DFT results

At the hybrid DFT (HSE06) level, CsRb3KNaAs2 (P3m1) shows a mixing enthalpy with respect to P-6m2 Rb<sub>4</sub>KNaAs<sub>2</sub> and P-6m2 Cs<sub>4</sub>KNaAs<sub>2</sub> of 2.833 meV atom⁻¹.

According to DFT (r2SCAN), NaKRbCs<sub>3</sub>As<sub>2</sub> (P3m1, no. 156) has a mixing enthalpy with respect to P-6m2 Rb<sub>4</sub>KNaAs<sub>2</sub> and P-6m2 Cs<sub>4</sub>KNaAs<sub>2</sub> of 3.297 meV atom⁻¹.